{"compound": "orthorhombic Ba1 Cu1 Sc1 Te3", "space_group": "Cmcm, #63", "method": "HSE06 + spin-orbit coupling", "undoped Seebeck coefficient (a, 600 K) [μV/K]": 9, "undoped Seebeck coefficient (b, 300 K) [μV/K]": -5, "undoped Seebeck coefficient (b, 600 K) [μV/K]": -15, "undoped Seebeck coefficient (b, 900 K) [μV/K]": 8}
{"compound": "monoclinic Ag1 P3 S6", "space_group": "P2/c, #13", "method": "r2SCAN + spin-orbit coupling", "undoped Seebeck coefficient (best conducting, 900 K) [μV/K]": 63}